Simulation summary

1. amorphous InGaZnO4 of low density (4.75 g/cm³), nearest metal to an H on metal at an O vacancy holding two H (charge 0): r²SCAN ΔSCF (remark: not checked against measurements; a learned potential made the glass) ΔBE(In 3d) relative to the In mean in the defect-free film (max of 5 In sites) 0.24 eV, site-to-site variation (1σ) in the In 3d core-level shift across the 5 sites where the atom in question is In 0.15 eV, average Zn 2p chemical shift at 5 zinc sites from the mean zinc binding energy in the defect-free film 0.06 eV, minimum Zn 2p core-level shift (CLS) across 5 Zn sites, referenced to the mean Zn binding energy in the defect-free film -0.50 eV, ΔBE(Zn 2p) relative to the Zn mean in the defect-free film (max of 5 Zn sites) 0.41 eV, site-to-site variation (1σ) in the Zn 2p core-level shift across the 5 sites where the atom in question is Zn 0.39 eV